Al2PSb (P-4m2), +2% uniaxial strain along [100] | PBEsol on HSE06 bands + spin-orbit coupling | electron mobility at 300 K (along the stress) 1039 cm²/(V s)